DFT results

rev-vdW-DF2 predicts that a (001) slab of monoclinic zirconium tritelluride in P2_1/m, monoclinic has a work function of 5.07 eV. r2SCAN predicts that a (021) slab of orthorhombic intermetallic La3Ni3Zn in Cmcm, orthorhombic (ISPIN = 1) has a work function of 2.55 eV. r2SCAN predicts that the (151) surface of TiNbB3 in Cmcm has a work function of 3.94 eV. r2SCAN predicts that a (112) slab of tetragonal intermetallic Ni6CuAl in P4/mmm, tetragonal has a work function of 4.89 eV. r2SCAN predicts that a (21-31) slab of hexagonal scandium rhodium silicide (ScRh3Si2) in P6/mmm, hexagonal has a work function of 4.64 eV. r2SCAN+rVV10 gives a (301) slab of orthorhombic scandium indium sulfide (Sc3InS) in Pnma, orthorhombic a work function of 3.50 eV. r2SCAN gives the (11-20) surface of Hf5Sn2 in P-3m1 a work function of 4.22 eV. r2SCAN+rVV10 gives a (111) slab of cubic intermetallic LiRhAl2 in Fm-3m, cubic a work function of 3.39 eV. r2SCAN+rVV10 gives the (031) surface of Sr3Ir in Pnma a work function of 2.76 eV. r2SCAN predicts that a (133) slab of orthorhombic tungsten silicide (W2Si) in Fddd, orthorhombic has a work function of 4.40 eV. r2SCAN predicts that a (501) slab of tetragonal titanium nickel silicide (Ti4Ni4Si7) in I4/mmm, tetragonal (ISPIN = 1) has a work function of 4.42 eV. r2SCAN gives a (0001) slab of beta-yttrium trialuminide in R-3m, rhombohedral a work function of 3.95 eV. r2SCAN gives a (102) slab of orthorhombic intermetallic La3Ir2Cu in Pnma, orthorhombic a work function of 2.69 eV. r2SCAN gives a (301) slab of tetragonal intermetallic MgCu8 in I4/mmm, tetragonal a work function of 4.56 eV. r2SCAN gives a (012) slab of orthorhombic cerium molybdenum nitride (CeMoN2) in Pnma, orthorhombic a work function of 3.02 eV. r2SCAN gives the (112) surface of W5Si3 in I4/mcm a work function of 4.57 eV. r2SCAN gives a (110) slab of cubic intermetallic Li2PdAl in F-43m, cubic a work function of 3.84 eV. r2SCAN predicts that the (015) surface of TiW3 in Immm has a work function of 4.08 eV. r2SCAN+rVV10 predicts that a (10-17) slab of rhombohedral palladium telluride (Pd6Te) in R-3m, rhombohedral has a work function of 4.93 eV. r2SCAN gives a (20-21) slab of hexagonal intermetallic Co3Ni in P6_3/mmc, hexagonal a work function of 4.77 eV. r2SCAN gives a (150) slab of orthorhombic intermetallic DyCoCd in Cmcm, orthorhombic a work function of 3.66 eV. r2SCAN gives the (010) surface of Ta5Nb5Mo2 in C2/m a work function of 4.66 eV. r2SCAN+rVV10 gives a (131) slab of monoclinic yttrium tin telluride (Y3SnTe2) in C2/c, monoclinic a work function of 3.35 eV. r2SCAN gives a (01-12) slab of Chevrel phase Mo6HoSe8 a work function of 5.10 eV.